DFT results

Q: What does DFT (r2SCAN) give for Ba3O5Zn2 [Pbcn]?
A: The ΔHf is -2.33 eV atom⁻¹.

Q: What does r²SCAN+rVV10 give for Cu2AuAsS4 [I-42m]?
A: The ΔHf is -0.15 eV atom⁻¹.

Q: What does DFT (r2SCAN) give for Y2Ge3N4 [P-421m]?
A: The ΔHf is -0.78 eV atom⁻¹.

Task: estimate the DFT (r2SCAN) result for Ca6F2O7Sn2 [P-3].
Answer: ΔHf -2.81 eV atom⁻¹

Task: estimate the r²SCAN+rVV10 result for Bi3SbSe2Te4 [R-3m].
Answer: ΔHf -0.31 eV atom⁻¹

Task: estimate the r²SCAN+rVV10 result for AsNbS5 [P-1].
Answer: ΔHf -0.56 eV atom⁻¹

Task: estimate the r²SCAN+U result for CoGaO3 [R-3] (nonmagnetic calculation).
Answer: ΔHf -1.65 eV atom⁻¹

Task: estimate the DFT (r2SCAN) result for FeGe3Mn3 [Pmma].
Answer: ΔHf -0.08 eV atom⁻¹

Task: estimate the hybrid DFT (HSE06) result for Zr3GeO8 [I-42m].
Answer: ΔHf -3.12 eV atom⁻¹

Task: estimate the r²SCAN+rVV10 result for As2Au2Ni [P-1].
Answer: ΔHf -0.15 eV atom⁻¹

Q: What does r²SCAN+rVV10 give for Mg3Sb4ScTi [P3]?
A: The ΔHf is -0.59 eV atom⁻¹.

Q: What does DFT (r2SCAN) give for Fe3Cu2ZnAl4 [Pmmm]?
A: The ΔHf is -0.19 eV atom⁻¹.